Computed values

When YSnI in No. 129 is calculated with r2SCAN+rVV10, the mass per unit volume is 6.34 g/cm³, the cohesive energy per atom is 4.16 eV/atom and the DOS at the Fermi level is 0.189 per eV per atom. When Na₃RhF₆ in No. 14 is calculated with r2SCAN+rVV10, the mass per unit volume is 3.88 g/cm³, the formation energy with respect to competing phases is -59 meV/atom and the cohesive energy per atom is 4.06 eV/atom. When Cu₂GaAl₂ in No. 164 is calculated with r2SCAN meta-GGA, the mass per unit volume is 5.70 g/cm³, the formation energy with respect to competing phases is 56 meV/atom, the cohesive energy per atom is 3.70 eV/atom and the DOS at the Fermi level is 0.25 per eV per atom. As measured, K2TiCl6 (Fm-3m) has a density of 2.4 g/cm³ (298 K). When vacancy-ordered double perovskite potassium hexachlorotitanate(IV) is calculated with r2SCAN+rVV10, the mass per unit volume is 2.48 g/cm³, the formation energy with respect to competing phases is -80 meV/atom and the cohesive energy per atom is 3.78 eV/atom. We ran r2SCAN meta-GGA on half-Heusler LaPdBi and found that its mass per unit volume is 9.09 g/cm³, its formation energy with respect to competing phases is -94 meV/atom and its cohesive energy per atom is 4.53 eV/atom. We ran r2SCAN meta-GGA on Gd3Ni in Pnma and found that its mass per unit volume is 8.07 g/cm³, its formation energy with respect to competing phases is 0 meV/atom, its cohesive energy per atom is 4.34 eV/atom and its DOS at the Fermi level is 1.02 per eV per atom. When K2SrCl4 in I-42d is calculated with r2SCAN meta-GGA, the mass per unit volume is 2.66 g/cm³, the formation energy with respect to competing phases is 18 meV/atom and the cohesive energy per atom is 3.73 eV/atom. When YRh₂Ge₂ in No. 139 is calculated with r2SCAN meta-GGA, the mass per unit volume is 8.40 g/cm³, the formation energy with respect to competing phases is -41 meV/atom, the cohesive energy per atom is 5.51 eV/atom and the DOS at the Fermi level is 0.48 per eV per atom. We ran r2SCAN meta-GGA on RbAlP2O6F2 in P-3m1 and found that its mass per unit volume is 3.01 g/cm³, its formation energy with respect to competing phases is -4 meV/atom and its cohesive energy per atom is 5.31 eV/atom. We ran r2SCAN meta-GGA on La₃Cu₂Si₄ in No. 189 and found that its mass per unit volume is 5.64 g/cm³, its formation energy with respect to competing phases is -6 meV/atom, its cohesive energy per atom is 5.02 eV/atom and its DOS at the Fermi level is 0.35 per eV per atom. We ran DFT-LDA on NdOCl (neodymium oxide chloride) in No. 129 and found that its mass per unit volume is 6.20 g/cm³. When MgBeSi in P4/nmm is calculated with r2SCAN meta-GGA, the mass per unit volume is 2.28 g/cm³, the cohesive energy per atom is 3.39 eV/atom and the DOS at the Fermi level is 0.182 per eV per atom. When Sr₃(BO₃)₂ (strontium orthoborate) in No. 167 is calculated with r2SCAN meta-GGA, the mass per unit volume is 4.26 g/cm³, the formation energy with respect to competing phases is -80 meV/atom and the cohesive energy per atom is 6.26 eV/atom. We ran r2SCAN+rVV10 on K₄BeP₂ in No. 166 and found that its mass per unit volume is 1.71 g/cm³, its formation energy with respect to competing phases is -66 meV/atom and its cohesive energy per atom is 2.61 eV/atom. When BeInGaTe₄ in No. 82 is calculated with r2SCAN+rVV10, the mass per unit volume is 5.57 g/cm³ and the cohesive energy per atom is 3.21 eV/atom. We ran r2SCAN meta-GGA on NdNiAl in No. 62 and found that its mass per unit volume is 6.62 g/cm³, its formation energy with respect to competing phases is 0 meV/atom and its DOS at the Fermi level is 0.41 per eV per atom. When EuScS₂ in No. 166 is calculated with r2SCAN meta-GGA, the mass per unit volume is 5.19 g/cm³, the formation energy with respect to competing phases is 29 meV/atom, the cohesive energy per atom is 5.29 eV/atom and the DOS at the Fermi level is 0.47 per eV per atom. We ran r2SCAN+rVV10 on NbFeAs in No. 62 and found that its mass per unit volume is 8.73 g/cm³, its formation energy with respect to competing phases is 133 meV/atom, its cohesive energy per atom is 5.33 eV/atom and its DOS at the Fermi level is 0.57 per eV per atom. When RbNaAl₂SnSi in No. 129 is calculated with r2SCAN meta-GGA, the mass per unit volume is 3.28 g/cm³, the cohesive energy per atom is 2.97 eV/atom and the DOS at the Fermi level is 0.183 per eV per atom. We ran r2SCAN+rVV10 on CaMg₂Cl₆ in No. 162 and found that its mass per unit volume is 2.31 g/cm³, its formation energy with respect to competing phases is 27 meV/atom and its cohesive energy per atom is 3.92 eV/atom. We ran r2SCAN meta-GGA on K₂Be₃S₄ in No. 115 and found that its mass per unit volume is 2.37 g/cm³, its formation energy with respect to competing phases is 254 meV/atom and its cohesive energy per atom is 3.83 eV/atom. We ran r2SCAN+rVV10 on CaRh₂Si₂ in No. 139 and found that its mass per unit volume is 6.10 g/cm³, its formation energy with respect to competing phases is -122 meV/atom, its cohesive energy per atom is 5.74 eV/atom and its DOS at the Fermi level is 0.28 per eV per atom. When KLiIr₄B₄ in No. 123 is calculated with DFT (PBE), the mass per unit volume is 9.50 g/cm³, the formation energy with respect to competing phases is -11 meV/atom, the cohesive energy per atom is 5.98 eV/atom and the DOS at the Fermi level is 0.13 per eV per atom. We ran r2SCAN meta-GGA on Tl₂Mo₉S₁₁ in No. 167 and found that its mass per unit volume is 5.97 g/cm³, its formation energy with respect to competing phases is 7 meV/atom, its cohesive energy per atom is 4.73 eV/atom and its DOS at the Fermi level is 0.30 per eV per atom. We ran r2SCAN meta-GGA on CaCu₂O₄ in No. 141 and found that its mass per unit volume is 4.41 g/cm³, its formation energy with respect to competing phases is 66 meV/atom and its cohesive energy per atom is 4.47 eV/atom. When NaPaF6 in P42/m is calculated with r2SCAN meta-GGA, the mass per unit volume is 5.43 g/cm³, the formation energy with respect to competing phases is -37 meV/atom and the cohesive energy per atom is 5.44 eV/atom. We ran r2SCAN meta-GGA on Nb3GaN in Cmcm and found that its mass per unit volume is 8.29 g/cm³, its formation energy with respect to competing phases is 8 meV/atom, its cohesive energy per atom is 6.19 eV/atom and its DOS at the Fermi level is 0.45 per eV per atom. We ran r2SCAN meta-GGA on UHf₂Hg₂ in No. 139 and found that its mass per unit volume is 14.86 g/cm³, its formation energy with respect to competing phases is 210 meV/atom, its cohesive energy per atom is 3.75 eV/atom and its DOS at the Fermi level is 0.82 per eV per atom. When Pd3ThSe4 in P42/mmc is calculated with r2SCAN+rVV10, the mass per unit volume is 8.38 g/cm³, the cohesive energy per atom is 4.75 eV/atom and the DOS at the Fermi level is 0.322 per eV per atom. When PaOs₃ in No. 221 is calculated with DFT (PBE), the mass per unit volume is 19.70 g/cm³, the formation energy with respect to competing phases is 102 meV/atom, the cohesive energy per atom is 8.17 eV/atom and the DOS at the Fermi level is 1.08 per eV per atom. When Y2ZrSe5 in Pnma is calculated with r2SCAN meta-GGA, the mass per unit volume is 5.87 g/cm³, the formation energy with respect to competing phases is 42 meV/atom and the cohesive energy per atom is 5.24 eV/atom. We ran r2SCAN meta-GGA on NaCaLaCl₆ in No. 143 and found that its mass per unit volume is 3.23 g/cm³, its formation energy with respect to competing phases is 14 meV/atom and its cohesive energy per atom is 4.25 eV/atom.